Compound; System; Functional; Remark; Result
amorphous In-Ga-Zn oxide (In:Ga:Zn = 2:3:1); "O atom (bonded to 1 In and 3 Ga; 2.97 Å from the defect) at an O vacancy holding one H (charge +1; as H on metal; the missing O was bonded to 1 In, 1 Ga and 2 Zn; nearest metals Zn at 1.9 Å, Zn at 2.0 Å, Ga at 2.1 Å, In at 2.4 Å and In at 3.3 Å)"; DFT (r2SCAN); "such values missed their lab check; a learned potential made the glass"; "nuclear quadrupole coupling constant C_Q of ¹⁷O 3.06 MHz; asymmetry ηQ of the quadrupole coupling tensor 0.44"
amorphous ternary oxide containing indium and gallium in a mole ratio of 2 to 1; "O atom (bonded to 3 In and 1 Ga; 2.86 Å from the defect) at an O vacancy holding two H (charge +2; as one H on metal and a hydroxyl; the missing O was bonded to 2 In and 2 Ga; nearest metals Ga at 1.9 Å, In at 2.2 Å, In at 2.3 Å, Ga at 3.3 Å and Ga at 3.5 Å)"; LAK on r²SCAN geometries; "such values missed their lab check; a learned potential made the glass"; nuclear quadrupole coupling constant C_Q of ¹⁷O -3.09 MHz